Calculated properties

Within r2SCAN+SOC + Boltzmann transport, B19 WIr [Pmma] (remark: the same calculation in r2SCAN missed its lab check) is found to have an a-axis electron mean free path at 295 K, ρλ/ρ_ph of 5.61 nm, a λ_b at 295 K, electron mean free path from (ρλ)_b/ρ_ph,b of 5.60 nm, an electron mean free path in the c direction at 295 K, as the ρλ product over the electron-phonon resistivity of 7.16 nm, a current-weighted electron mean free path along the a axis at 295 K of 6.82 nm, an electron mean free path along [010], weighted by contribution to the current, at 295 K of 6.52 nm and a λ_e along c (current-weighted, T = 295 K) of 7.98 nm.

Trimethylaluminium adsorbed on a full inhibitor layer of aniline (bound by aniline + OH* → C6H6N* + H2O; 4.5 per nm²) on amorphous Al2O3 with 7.2 OH per nm² (1.11 nm² cell) was studied in ωB97M-V//r2SCAN+rVV10 (remark: not checked against measurements; one patch of a glass that a learned potential made; the slab has a lower form), where its non-dissociative adsorption energy (negative if bound) equals -0.52 eV.

a two-atom system of uncharged C and F in free space (lowest electronic state found, classical scattering, repulsive part of the potential, vs. center-of-mass energy) was studied in scalar-relativistic r2SCAN (remark: not checked against measurements), where its transport cross-section σ_tr at E = 100 eV equals 1.17 Å², its transport cross-section σ_tr at E = 300 eV equals 0.660 Å², its transport cross-section σ_tr at E = 1000 eV equals 0.258 Å² and its transport cross-section σ_tr at E = 3000 eV equals 0.0853 Å².

interstitial B at the NiAl(110)/Ru(0001) coincidence interface (1 solute per 0.93 nm², 8:15 surface unit cell match, twist angle 30°, Ru strain -0.2% and -2.2%) was studied in r2SCAN (remark: this method missed its lab check; an idealized interface, with no sites tried inside the Ru; the conductor would break within itself first), where its ΔW_sep per solute atom (Rice-Wang), solute on the NiAl fracture surface, negative for embrittlement equals 0.81 eV and its ΔW_sep (solute on the NiAl fracture surface) equals 0.14 J m⁻².

the gas-phase dissociation C2F3Cl⁺ → CFCl + CF2⁺ (parent molecule: chlorotrifluoroethylene) was studied in ωB97M-V//ωB97X-D3(BJ) (remark: not checked against measurements), where its ΔE of dissociation at 0 K equals 5.32 eV.

Within PBE0-D3(BJ)//ωB97X-D3(BJ), Cl-atom loss on electron ionization of gaseous ICl₂ (products: ICl⁺ + Cl + 2 e⁻) (remark: not checked against measurements) is found to have a thermodynamic threshold (T = 0 K) of 10.99 eV.

A vanadium-for-Ga substitution in Ga1 In1 O4 Zn1 [R3m, rhombohedral] (ordered cell, defect charge +2) was studied in r2SCAN, where its separation between the vanadium atom and each of its 3 nearest oxygen atoms equals 1.78 angstrom, its V–O stretching force constant for the 3 nearest O neighbors equals 16.3 eV/Å², its d(V–O) for the 4th nearest O atom equals 1.88 angstrom, its k_stretch(V–O) for the 4th nearest O equals 6.0 eV/Å², its d(V–O) for the 5th nearest O atom equals 1.93 angstrom and its k_stretch(V–O) for the 5th nearest O equals 3.7 eV/Å².

Within transition-state theory on rev-vdW-DF2//r2SCAN+rVV10, the reaction O-[C3H9Si]* + Hf(NMe2)4 → O-Hf(NMe2)3* + [C3H9Si]NMe2 (Hf(NMe2)4 = tetrakis(dimethylamido)hafnium) at a full inhibitor layer of (dimethylamino)trimethylsilane (bound by SiMe3(NMe2) + H* → SiC3H9* + C2H7N; 2.5 per nm²), less one molecule per cell, on OH-terminated amorphous HfO₂ (6.7 OH nm⁻²) (supercell area 1.19 nm², p_gas = 10 Pa) (remark: not checked against measurements; from a constrained structure, not a true saddle; one patch of a glass that a learned potential made; other bonds change too; with estimated vibrations) is found to have a lg(r_net / s⁻¹) per site, competing pathways excluded, T = 150 °C of -17.5, a lg(r_net / s⁻¹) per site, competing pathways excluded, T = 250 °C of -15.6 and a lg(r_net / s⁻¹) per site, competing pathways excluded, T = 350 °C of -14.3.